[DFT-HSE06] RbTl₃Br₄ [Cmmm]: calculated smallest direct gap = 3.09 eV, calculated band gap in the presence of spin-orbit coupling = 2.75 eV, calculated smallest same-k valence-to-conduction gap with SOC = 2.75 eV
[DFT-HSE06] Sr₄SnS₅ [I4]: calculated smallest direct gap = 2.86 eV, calculated band gap in the presence of spin-orbit coupling = 2.57 eV, calculated smallest same-k valence-to-conduction gap with SOC = 2.82 eV
[DFT-HSE06] Rb₃GdF₆ [C2/m]: calculated smallest direct gap = 7.84 eV
[DFT-HSE06] Ba3Se2S [Immm]: calculated smallest direct gap = 3.07 eV, calculated band gap in the presence of spin-orbit coupling = 2.74 eV, calculated smallest same-k valence-to-conduction gap with SOC = 2.93 eV
[DFT-HSE06] LiZrPdGa [F4̄3m]: calculated smallest direct gap = 1.63 eV, calculated band gap in the presence of spin-orbit coupling = 1.10 eV
[DFT-HSE06] Na₃Sr₂TaS₆ [C2/m]: calculated smallest direct gap = 2.65 eV, calculated band gap in the presence of spin-orbit coupling = 2.46 eV, calculated smallest same-k valence-to-conduction gap with SOC = 2.61 eV
[DFT-HSE06] NH₄V₃O₇ [P1̄]: calculated smallest direct gap = 2.24 eV
[DFT-HSE06] EuBi₂S₄ [Pnma]: calculated smallest direct gap = 1.26 eV
[DFT-r2SCAN] HoCrO4F [C2/m] (remark: 4f levels left out): calculated smallest direct gap = 2.80 eV
[r2SCAN+rVV10] Rb₂SrPbSb₂ [Ibam]: calculated smallest direct gap = 0.54 eV, calculated band gap in the presence of spin-orbit coupling = 0.45 eV
[DFT-HSE06] Cs₂AgLaI₆ [P3̄m1]: calculated smallest direct gap = 3.44 eV, calculated band gap in the presence of spin-orbit coupling = 3.24 eV, calculated smallest same-k valence-to-conduction gap with SOC = 3.29 eV
[DFT-HSE06] Na₂MnHf₂Te₆ [C2/m]: calculated smallest direct gap = 1.12 eV, calculated band gap in the presence of spin-orbit coupling = 0.71 eV
[DFT-HSE06] SrVOF₅ [Pbcm]: calculated smallest direct gap = 5.13 eV, calculated band gap in the presence of spin-orbit coupling = 5.13 eV
[GW (G0W0 from r2SCAN)] Ga₃O₃(PO₄) [R3m]: calculated smallest direct gap = 6.61 eV, quasi-particle pole strength at the valence band top = 0.80, quasiparticle weight at the conduction band minimum = 0.85, calculated band gap in the presence of spin-orbit coupling = 6.51 eV, calculated smallest same-k valence-to-conduction gap with SOC = 6.61 eV
[DFT-HSE06] PbTiO₄ [I4₁md]: calculated smallest direct gap = 2.52 eV, calculated band gap in the presence of spin-orbit coupling = 2.55 eV, calculated smallest same-k valence-to-conduction gap with SOC = 2.55 eV
[r2SCAN+rVV10] BaCaSnBr₆ [P4₂nm]: calculated smallest direct gap = 3.67 eV, calculated band gap in the presence of spin-orbit coupling = 3.52 eV